When unstrained MoGe2 (phase not stated) is measured, the band gap is 0 eV (metallic, no gap). According to DFT-PBEsol, β-MoGe2 (space group I4/mmm) (+0.8% uniaxial strain along [001]) has a computed bandgap of 0.00 eV.